Simulation summary

According to r2SCAN meta-GGA, antipolar Pbca-HfO2 with 12.5% of the host cations replaced by lanthanum and 6.25% by molybdenum (zero stress, one Hf26La4Mo2O64 special quasirandom structure (SQS)) (remark: not checked against measurements) has a pseudocubic short-axis length of 5.098 Å, a middle pseudocubic lattice parameter of 5.140 Å and a maximum pseudocubic lattice parameter of 5.298 Å.
At the HSE06 hybrid DFT level, tetragonal (P42/nmc) ZrO2 with V on 12.5% of the cation sites and N on 6.25% of the anion sites (stress-free, one quasi-random Zr28V4O60N4 cell) (remark: not checked against measurements; the tetragonal cell is distorted, and is tetragonal only on average) shows a pseudocubic short-axis length of 5.051 Å, a middle pseudocubic lattice parameter of 5.056 Å and a maximum pseudocubic lattice parameter of 5.276 Å.
At the r2SCAN meta-GGA level, tetragonal (P42/nmc) ZrO2 with Si on 3.12% of the cation sites (stress-free, one quasi-random Zr31SiO64 cell) (remark: not checked against measurements) shows a pseudocubic short-axis length of 5.084 Å, a middle pseudocubic lattice parameter of 5.084 Å and a maximum pseudocubic lattice parameter of 5.219 Å.
At the HSE06 hybrid DFT level, ZrO2:Al,Sc (P21/c monoclinic), Al on 6.25% and Sc on 6.25% of cation sites, compensating vacancies on 3.12% of O sites (zero stress, one Zr28Al2Sc2O62 special quasirandom structure (SQS)) (remark: not checked against measurements) shows a pseudocubic short-axis length of 5.151 Å, a middle pseudocubic lattice parameter of 5.158 Å and a maximum pseudocubic lattice parameter of 5.292 Å.
At the r2SCAN+rVV10 level, antipolar orthorhombic (Pbca) ZrO2 with La on 12.5% of the cation sites and F on 6.25% of the anion sites (stress-free, one quasi-random Zr28La4O60F4 cell) (remark: not checked against measurements) shows a pseudocubic short-axis length of 5.129 Å, a middle pseudocubic lattice parameter of 5.186 Å and a maximum pseudocubic lattice parameter of 5.319 Å.
According to DFT-LDA, (Sr, W) co-doped monoclinic ZrO2 (P21/c) with 3.12% Sr and 3.12% W on the cation sites (zero stress, one Zr30SrWO64 special quasirandom structure (SQS)) (remark: not checked against measurements) has a pseudocubic short-axis length of 5.094 Å, a middle pseudocubic lattice parameter of 5.193 Å and a maximum pseudocubic lattice parameter of 5.231 Å.
According to r2SCAN+rVV10, non-polar orthorhombic (Pbcn) HfO2 with La on 3.12% of the cation sites and F on 1.56% of the anion sites (stress-free, one quasi-random Hf31LaO63F cell) (remark: not checked against measurements) has a pseudocubic short-axis length of 4.929 Å, a middle pseudocubic lattice parameter of 5.219 Å and a maximum pseudocubic lattice parameter of 5.722 Å.
According to r2SCAN+rVV10, antipolar Pbca-Hf0.5Zr0.5O2 with 12.5% of the host cations replaced by scandium and 12.5% by niobium (zero stress, one Hf12Zr12Sc4Nb4O64 special quasirandom structure (SQS)) (remark: not checked against measurements) has a pseudocubic short-axis length of 4.982 Å, a middle pseudocubic lattice parameter of 5.045 Å and a maximum pseudocubic lattice parameter of 5.214 Å.
According to r2SCAN+rVV10, tetragonal (P42/nmc) HfO2 with Pb on 3.12% of the cation sites and compensating vacancies on 1.56% of the O sites (stress-free, one quasi-random Hf31PbO63 cell) (remark: not checked against measurements; the tetragonal cell is distorted, and is tetragonal only on average) has a pseudocubic short-axis length of 5.077 Å, a middle pseudocubic lattice parameter of 5.089 Å and a maximum pseudocubic lattice parameter of 5.150 Å.
According to r2SCAN+rVV10, m-ZrO2 (space group P21/c) with uncompensated oxygen vacancies at 3.12% of oxygen sites (coherent with the polar phase's (001) plane at +2% biaxial strain, in its own energetically preferred orientation, Zr32O62 simulation cell) (remark: not checked against measurements) has a pseudocubic short-axis length of 5.149 Å, a middle pseudocubic lattice parameter of 5.164 Å and a maximum pseudocubic lattice parameter of 5.374 Å.
At the DFT-LDA level, C:Hf0.5Zr0.5O2 in the antipolar Pbca phase, 6.25 cation% C (zero stress, one Hf15Zr15C2O64 special quasirandom structure (SQS)) (remark: not checked against measurements) shows a pseudocubic short-axis length of 4.982 Å, a middle pseudocubic lattice parameter of 5.025 Å and a maximum pseudocubic lattice parameter of 5.180 Å.
According to DFT (PBEsol), Ba-doped, O-deficient tetragonal Hf0.75Zr0.25O2 (P42/nmc) with Ba on 3.12% of cation sites and compensating vacancies on 1.56% of O sites (zero stress, one Hf23Zr8BaO63 special quasirandom structure (SQS)) (remark: not checked against measurements; the tetragonal cell is distorted, and is tetragonal only on average) has a pseudocubic short-axis length of 5.089 Å, a middle pseudocubic lattice parameter of 5.107 Å and a maximum pseudocubic lattice parameter of 5.128 Å.
At the r2SCAN meta-GGA level, Mg-doped, O-deficient tetragonal Hf0.5Zr0.5O2 (P42/nmc) with Mg on 6.25% of cation sites and compensating vacancies on 3.12% of O sites (in-plane lattice fixed to the polar phase's (111) plane at 0% biaxial strain, most stable orientation of this phase, one Hf15Zr15Mg2O62 special quasirandom structure) (remark: not checked against measurements; the tetragonal cell is distorted, and is tetragonal only on average) shows a pseudocubic short-axis length of 5.075 Å, a middle pseudocubic lattice parameter of 5.098 Å and a maximum pseudocubic lattice parameter of 5.157 Å.
At the r2SCAN+rVV10 level, Gd-doped m-ZrO2 (P21/c), 18.8 cat% Gd, with 4.69% compensating O vacancies (zero stress, one Zr26Gd6O61 special quasirandom structure (SQS)) (remark: not checked against measurements) shows a pseudocubic short-axis length of 5.217 Å, a middle pseudocubic lattice parameter of 5.246 Å and a maximum pseudocubic lattice parameter of 5.351 Å.
According to HSE06 hybrid DFT, monoclinic (P21/c) HfO2 with Cr on 18.8% of the cation sites and compensating vacancies on 4.69% of the O sites (stress-free, one quasi-random Hf26Cr6O61 cell) (remark: not checked against measurements) has a pseudocubic short-axis length of 5.102 Å, a middle pseudocubic lattice parameter of 5.119 Å and a maximum pseudocubic lattice parameter of 5.271 Å.
At the DFT-LDA level, monoclinic (P21/c) ZrO2 with Ba on 3.12% of the cation sites and compensating vacancies on 1.56% of the O sites (clamped to the polar phase's (001) plane at +1% biaxial strain, in its own lowest orientation, one quasi-random Zr31BaO63 cell) (remark: not checked against measurements) shows a pseudocubic short-axis length of 5.067 Å, a middle pseudocubic lattice parameter of 5.204 Å and a maximum pseudocubic lattice parameter of 5.284 Å.
According to DFT (PBEsol), monoclinic (P21/c) ZrO2 with N on 3.12% of the anion sites and F on 3.12% of the anion sites (stress-free, Zr32O60N2F2 cell) (remark: not checked against measurements) has a pseudocubic short-axis length of 5.145 Å, a middle pseudocubic lattice parameter of 5.207 Å and a maximum pseudocubic lattice parameter of 5.307 Å.
At the DFT (PBEsol) level, scandium-doped ZrO2, antipolar orthorhombic phase (Pbca), 6.25% of cation sites doped, 1.56% of oxygen sites vacant as compensation (in-plane lattice fixed to the polar phase's (001) plane at 0% biaxial strain, most stable orientation of this phase, one Zr30Sc2O63 special quasirandom structure) (remark: not checked against measurements) shows a pseudocubic short-axis length of 5.031 Å, a middle pseudocubic lattice parameter of 5.050 Å and a maximum pseudocubic lattice parameter of 5.246 Å.
At the DFT-LDA level, monoclinic (P21/c) ZrO2 with Ba on 6.25% of the cation sites and compensating vacancies on 3.12% of the O sites (stress-free, one quasi-random Zr30Ba2O62 cell) (remark: not checked against measurements) shows a pseudocubic short-axis length of 5.067 Å, a middle pseudocubic lattice parameter of 5.239 Å and a maximum pseudocubic lattice parameter of 5.245 Å.
At the r2SCAN+rVV10 level, Ca-doped, O-deficient tetragonal Hf0.5Zr0.5O2 (P42/nmc) with Ca on 3.12% of cation sites and compensating vacancies on 1.56% of O sites (in-plane lattice fixed to the polar phase's (111) plane at +2% biaxial strain, most stable orientation of this phase, one Zr16Hf15CaO63 special quasirandom structure) (remark: not checked against measurements; the tetragonal cell is distorted, and is tetragonal only on average) shows a pseudocubic short-axis length of 5.098 Å, a middle pseudocubic lattice parameter of 5.098 Å and a maximum pseudocubic lattice parameter of 5.227 Å.
At the r2SCAN meta-GGA level, tetragonal (P42/nmc) ZrO2 with Ge on 12.5% of the cation sites, with the dopants clustered on neighbouring sites (stress-free, Zr28Ge4O64 cell) (remark: not checked against measurements) shows a pseudocubic short-axis length of 5.054 Å, a middle pseudocubic lattice parameter of 5.061 Å and a maximum pseudocubic lattice parameter of 5.244 Å.
According to HSE06 hybrid DFT, O-deficient Al-doped monoclinic ZrO2 (P21/c), 6.25% of cations replaced by Al, 1.56% of O sites vacant to balance the dopant and 3.12% more vacant and uncompensated (zero stress, one Zr30Al2O61 special quasirandom structure (SQS)) (remark: not checked against measurements) has a pseudocubic short-axis length of 5.137 Å, a middle pseudocubic lattice parameter of 5.162 Å and a maximum pseudocubic lattice parameter of 5.299 Å.
According to r2SCAN meta-GGA, HfO2 (polar orthorhombic Pca2₁) doped with Mg on 3.12% of the cation sublattice and charge-balanced by vacancies on 1.56% of O sites (in-plane lattice fixed to the polar phase's (001) plane at 0% biaxial strain, most stable orientation of this phase, one Hf31MgO63 special quasirandom structure) (remark: not checked against measurements) has a pseudocubic short-axis length of 5.028 Å, a middle pseudocubic lattice parameter of 5.070 Å and a maximum pseudocubic lattice parameter of 5.239 Å.
At the DFT-LDA level, monoclinic ZrO2 (P21/c) alloyed with Ti at 6.25% of the metal sites (zero stress, one Zr30Ti2O64 special quasirandom structure (SQS)) (remark: not checked against measurements) shows a pseudocubic short-axis length of 5.065 Å, a middle pseudocubic lattice parameter of 5.162 Å and a maximum pseudocubic lattice parameter of 5.228 Å.
According to DFT-LDA, ZrO2:Sc,F (antipolar Pbca, Sc = 12.5% of cations, F = 6.25% of anions) (zero stress, one Zr28Sc4O60F4 special quasirandom structure (SQS)) (remark: not checked against measurements) has a pseudocubic short-axis length of 4.982 Å, a middle pseudocubic lattice parameter of 5.038 Å and a maximum pseudocubic lattice parameter of 5.199 Å.
At the r2SCAN+rVV10 level, neodymium-doped ZrO2, antipolar orthorhombic phase (Pbca), 12.5% of cation sites doped, 3.12% of oxygen sites vacant as compensation (zero stress, one Zr28Nd4O62 special quasirandom structure (SQS)) (remark: not checked against measurements) shows a pseudocubic short-axis length of 5.121 Å, a middle pseudocubic lattice parameter of 5.172 Å and a maximum pseudocubic lattice parameter of 5.256 Å.
At the r2SCAN meta-GGA level, Y-doped m-Hf0.5Zr0.5O2 (P21/c), 6.25 cat% Y, with 1.56% compensating O vacancies (in-plane lattice fixed to the polar phase's (001) plane at 0% biaxial strain, most stable orientation of this phase, one Hf15Zr15Y2O63 special quasirandom structure) (remark: not checked against measurements) shows a pseudocubic short-axis length of 5.067 Å, a middle pseudocubic lattice parameter of 5.278 Å and a maximum pseudocubic lattice parameter of 5.324 Å.
At the DFT (PBEsol) level, Sc-doped, O-deficient tetragonal Hf0.5Zr0.5O2 (P42/nmc) with Sc on 6.25% of cation sites and compensating vacancies on 1.56% of O sites (zero stress, one Hf15Zr15Sc2O63 special quasirandom structure (SQS)) (remark: not checked against measurements) shows a pseudocubic short-axis length of 5.056 Å, a middle pseudocubic lattice parameter of 5.056 Å and a maximum pseudocubic lattice parameter of 5.149 Å.
According to r2SCAN+rVV10, tetragonal (P42/nmc) ZrO2 doped with 12.5 at.% Ce (cation basis) (in-plane lattice fixed to the polar phase's (001) plane at -2% biaxial strain, most stable orientation of this phase, one Zr28Ce4O64 special quasirandom structure) (remark: not checked against measurements) has a pseudocubic short-axis length of 5.010 Å, a middle pseudocubic lattice parameter of 5.200 Å and a maximum pseudocubic lattice parameter of 5.248 Å.
At the DFT-LDA level, cadmium-doped ZrO2, antipolar orthorhombic phase (Pbca), 3.12% of cation sites doped, 1.56% of oxygen sites vacant as compensation (zero stress, one Zr31CdO63 special quasirandom structure (SQS)) (remark: not checked against measurements) shows a pseudocubic short-axis length of 4.987 Å, a middle pseudocubic lattice parameter of 5.050 Å and a maximum pseudocubic lattice parameter of 5.213 Å.
At the r2SCAN+rVV10 level, monoclinic (P21/c) ZrO2 (clamped to the polar phase's (111) plane at 0% biaxial strain, in its own lowest orientation) (remark: not checked against measurements; the monoclinic phase is strongly distorted) shows a pseudocubic short-axis length of 5.093 Å, a middle pseudocubic lattice parameter of 5.193 Å and a maximum pseudocubic lattice parameter of 5.408 Å.
At the DFT-LDA level, Y-doped m-ZrO2 (P21/c), 6.25 cat% Y, with 1.56% compensating O vacancies (in-plane lattice fixed to the polar phase's (001) plane at -2% biaxial strain, most stable orientation of this phase, one Zr30Y2O63 special quasirandom structure) (remark: not checked against measurements) shows a pseudocubic short-axis length of 4.931 Å, a middle pseudocubic lattice parameter of 5.116 Å and a maximum pseudocubic lattice parameter of 5.352 Å.